ordered Al0.5Ga0.5Se0.5S0.5 (Pm, monoclinic) by SCAN+rVV10 (remark: doubtful: the cell isn't fully relaxed) => mean electron mass 0.49 electron masses
CaThIBr5 (P1, triclinic) by r2SCAN+D4 (remark: doubtful) => mean electron mass 2.45 electron masses